DFT results

When the copper mercury gallium telluride CuHgGaTe3 in Cm (temperature: 300) is calculated with Boltzmann equation in r²SCAN+rVV10, the mean phonon Γ/ω at 300 K (r2SCAN BTE) is 2.82 % and the r2SCAN BTE coherent share of κ_lat at 300 K is 2.67 %.
We ran Boltzmann equation in r²SCAN on the chromium tin oxide CrSnO2 in R-3m (temperature: 300) and found that its mean phonon Γ/ω at 300 K (r2SCAN BTE) is 2.06 % and its r2SCAN BTE coherent share of κ_lat at 300 K is 0.60 %.